Computed values

* WAl6Ge (space group P312): DFT (r2SCAN) magnetic moment per atom 0.00 μB per atom
* Mn5CuGa4 (space group P4/mmm): DFT (r2SCAN) magnetic moment per atom 0.42 μB per atom
* ScAsTe (space group Pnma): r2SCAN+rVV10 magnetic moment per atom 0.00 μB per atom
* Ni5Fe7 (space group P4/mmm): DFT (r2SCAN) magnetic moment per atom 1.92 μB per atom
* Li6O5AsCl (space group F-43m): DFT (r2SCAN) magnetic moment per atom 0.00 μB per atom
* Ti6ON5 (space group C2/m): DFT (r2SCAN) magnetic moment per atom 0.00 μB per atom
* Al2MgSe2S2 (space group R-3m): DFT (r2SCAN) magnetic moment per atom 0.00 μB per atom
* ordered ZnSn0.5Si0.5As2 (space group I-4): DFT (r2SCAN) magnetic moment per atom 0.00 μB per atom
* In4Co2Zr4Mg (space group P2/m): DFT (r2SCAN) magnetic moment per atom 0.04 μB per atom
* PbLa2H2 (space group I4/mmm): DFT (r2SCAN) magnetic moment per atom 0.00 μB per atom
* Ba8Y4CuW3O24 (space group I4/mmm): r2SCAN+U+rVV10 magnetic moment per atom 0.00 μB per atom
* CaPtSi3 (space group I4mm): DFT (r2SCAN) magnetic moment per atom 0.00 μB per atom
* Mo3RbSe3 (space group P6_3/m): DFT (r2SCAN) magnetic moment per atom 0.00 μB per atom
* AlHf2B6 (space group P6/mmm): DFT (r2SCAN) magnetic moment per atom 0.00 μB per atom
* GaSc4Te3 (space group P2/c): DFT (r2SCAN) magnetic moment per atom 0.00 μB per atom
* henmilite (Ca2CuB2O12H12): r2SCAN+rVV10 magnetic moment per atom 0.00 μB per atom
* CoCu2GeSe4 (space group I-4): DFT (r2SCAN) magnetic moment per atom 0.00 μB per atom
* FeTe3O7Cl (space group P2_1/c): r2SCAN+U+rVV10 magnetic moment per atom 0.00 μB per atom
* Ag2AsSe3 (space group Imm2): DFT (r2SCAN) magnetic moment per atom 0.00 μB per atom
* MoCa3O6 (space group R-3): DFT (r2SCAN) magnetic moment per atom 0.00 μB per atom
* Au3AsSe4 (space group Pmn2_1): DFT (r2SCAN) magnetic moment per atom 0.00 μB per atom
* VCu2RbS4 (space group Ama2): DFT (r2SCAN) magnetic moment per atom 0.00 μB per atom
* AlZnSbTe (space group R3m): r2SCAN+rVV10 magnetic moment per atom 0.00 μB per atom
* thiospinel CuTi2S4 (space group Fd-3m): DFT (r2SCAN) magnetic moment per atom 0.11 μB per atom
* RuGaO4 (space group P2_1/c): DFT (r2SCAN) magnetic moment per atom 0.00 μB per atom
* Al5La (space group P6/mmm): DFT (r2SCAN) magnetic moment per atom 0.00 μB per atom
* In5NiCa (space group P4/mmm): DFT (r2SCAN) magnetic moment per atom 0.00 μB per atom
* Y2O2Se (space group P-3m1): DFT (r2SCAN) magnetic moment per atom 0.00 μB per atom
* Mg5SeS4 (space group R-3m): DFT (r2SCAN) magnetic moment per atom 0.00 μB per atom
* InZnAgTe3 (space group Cm): DFT (r2SCAN) magnetic moment per atom 0.00 μB per atom
* KInSe2 (space group I4/mcm): r2SCAN+rVV10 magnetic moment per atom 0.00 μB per atom
* alpha-AlNaH4: r2SCAN+rVV10 magnetic moment per atom 0.00 μB per atom